{"compound": "trirutile-type magnesium bismuthate", "system": "substitutional W impurity at the Bi site (W_Bi), assuming phase equilibrium with the bulk decomposition products", "method": "r2SCAN with HSE06 band edges", "remark": "further charges may be stable", "formation energy with Fermi level in mid gap [eV]": -0.25}
{"compound": "RbTmO₂", "space_group": "R3̄m", "system": "Rb on the Tm site (Rb_Tm), at the defect's most favorable μ limit", "method": "r2SCAN with HSE06 band edges", "remark": "further charges may be stable", "formation energy with Fermi level in mid gap [eV]": 0.48}